Calculated properties

DFT-PBEsol predicts that an α-In2Se3-type monolayer of AlInTe3 (Te-Al-Te-In-Te from the bottom) (the polar form is the one with its fourfold metal below, in the reversed form with its fourfold metal above, on the polar form's lattice) (remark: not checked against measurements) has a computed band gap of 0.97 eV. HSE06 on r2SCAN+rVV10 geometries predicts that zb-ZnO:Al with Al on 4.17% of cation sites and compensating cation vacancies on 2.08% (fully relaxed, single Zn45Al2O48 SQS) (remark: this method missed its lab check) has a computed band gap (counting any defect levels) of 2.30 eV. DFT-HSE06 gives polar orthorhombic (Pca21) HfO2 with Sr on 6.25% of the cation sites and Mo on 6.25% of the cation sites (stress-free, one quasi-random Hf28Sr2Mo2O64 cell) (remark: not checked against measurements) a computed band gap (counting any defect levels) of 3.47 eV. DFT-HSE06 predicts that P42/nmc tetragonal Hf0.5Zr0.5O2 containing 6.25% yttrium and 6.25% phosphorus on the metal sites (fully relaxed, single Hf14Zr14Y2P2O64 SQS) (remark: not checked against measurements; the tetragonal cell is distorted, and is tetragonal only on average) has a computed band gap (counting any defect levels) of 5.80 eV. HSE06 on r2SCAN+rVV10 geometries predicts that In-doped m-ZrO2 (P21/c), 6.25 cat% In, with 1.56% compensating O vacancies (0% biaxial strain relative to the polar phase's (001) plane, lowest-energy orientation for this phase, one Zr30In2O63 SQS cell) (remark: not checked against measurements) has a computed band gap (counting any defect levels) of 4.92 eV. DFT (LDA) predicts that Be-doped tetragonal (P42/nmc) HfO2 with Be on 3.12% of cation sites and compensating vacancies on 1.56% of O sites (0% biaxial strain relative to the polar phase's (111) plane, lowest-energy orientation for this phase, one Hf31BeO63 SQS cell) (remark: not checked against measurements; the tetragonal cell is distorted, and is tetragonal only on average) has a computed band gap (counting any defect levels) of 4.37 eV. DFT-PBEsol gives P42/nmc tetragonal Hf0.5Zr0.5O2 containing 6.25% magnesium and 12.5% tantalum on the metal sites (fully relaxed, single Hf13Zr13Ta4Mg2O64 SQS) (remark: not checked against measurements; the tetragonal cell is distorted, and is tetragonal only on average) a computed band gap (counting any defect levels) of 3.56 eV. HSE06 on r2SCAN+rVV10 geometries gives calcium and molybdenum co-doped ZrO2, monoclinic P21/c polymorph, 6.25% and 6.25% of cation sites respectively (fully relaxed, single Zr28Ca2Mo2O64 SQS) (remark: not checked against measurements) a computed band gap (counting any defect levels) of 3.16 eV. DFT-PBEsol predicts that zinc blende ZnO with Co on 16.7% of the cation sites (stress-free, one quasi-random Zn40Co8O48 cell) (remark: the same calculation in HSE06 missed its lab check; an electronic state is unsure; a structure has almost no gap, so the k-mesh may be too coarse) has a computed band gap (counting any defect levels) of 0.00 eV. rev-vdW-DF2 predicts that a parallel bilayer of MoSi2N4 in AbBcBbA BcCaCcB stacking (at +4% biaxial strain, sites lettered from the bottom, anions in capitals) (remark: not checked against measurements) has a computed band gap of 0.77 eV. HSE06 on r2SCAN+rVV10 geometries gives the nonpolar orthorhombic Pbcn polymorph of HfO2 at cation fractions of 6.25% Al and 6.25% Nb (-2% biaxial strain relative to the polar phase's (001) plane, lowest-energy orientation for this phase, one Hf28Al2Nb2O64 SQS cell) (remark: not checked against measurements) a computed band gap (counting any defect levels) of 5.05 eV. HSE06 on r2SCAN+rVV10 geometries gives zincblende BeO with 8.33% Mg cation substitution (fully relaxed, single Be44Mg4O48 SQS) (remark: this method missed its lab check) a computed band gap (counting any defect levels) of 8.51 eV. DFT-PBEsol gives zb-AlN:Be,Ti with Be on 25% and Ti on 25% of cation sites (fully relaxed, single Al24Be12Ti12N48 SQS) (remark: the same calculation in HSE06 missed its lab check) a computed band gap (counting any defect levels) of 1.67 eV. r2SCAN+rVV10 gives gadolinium-doped ZrO2 in the polar Pca2_1 phase, Gd on 12.5% of cation sites with compensating V_O on 3.12% of O sites ((001) layer biaxially strained by +2%, one Zr28Gd4O62 quasirandom cell, no configurational averaging) (remark: not checked against measurements; a more distorted form of the stress-free polar phase is lower; 4f levels left out) a computed band gap (counting any defect levels) of 3.87 eV. HSE06 on r2SCAN+rVV10 geometries predicts that GaN:In (16.7 cat%), layered hexagonal structure with the layers fixed flat (in-plane cell vectors of the wurtzite phase's (0001) plane scaled by -2% biaxial strain, one special quasi-random Ga40In8N48 cell) (remark: this method missed its lab check) has a computed band gap (counting any defect levels) of 2.72 eV. DFT (LDA) gives Hf0.5Zr0.5O2 + 3.12 at.% Ba (cation basis), orthorhombic Pbca, antipolar, with 1.56% of O sites empty to balance the dopant charge (+2% biaxial strain relative to the polar phase's (001) plane, lowest-energy orientation for this phase, one Zr16Hf15BaO63 SQS cell) (remark: not checked against measurements) a computed band gap (counting any defect levels) of 3.83 eV.